{"compound": "YFeCo3B", "space_group": "P6/mmm", "system": "O incorporated on the B sublattice, 1 in 6", "method": "HSEsol", "near-Fermi-level density of states (DOS, window half-width ≈ 0.4 eV) [states/eV per atom]": 0.239, "DOS spin polarization near E_F [%]": 10.50, "total magnetic moment per cell [Bohr magnetons]": 38.97, "highest spin magnetic moment among all atomic sites [Bohr magnetons]": 3.167}
{"compound": "RuCo5Al6", "space_group": "Cmmm", "system": "Ni incorporated on the Co sublattice (site 3 of 3), 10% Ni", "method": "DFT-PBEsol", "near-Fermi-level density of states (DOS, window half-width ≈ 0.4 eV) [states/eV per atom]": 0.397}